- A-lanthana, hafnium-on-lanthanum substitution neighboring a hafnium-on-lanthanum substitution, charge -1, spin 1/2, about C1 symmetry, nucleus: La with 7 O at 2.35 to 3.13 Å, 3.65 Å from the atom with the most spin: r²SCAN on HSE06 geometries (remark: this charge is never the stable one; the cell is far too small for this state; the isotropic part lacks core polarization) ¹³⁹La Fermi contact hyperfine coupling 63.0 MHz, b(¹³⁹La) (A∥ = a_iso + 2b) 7.31 MHz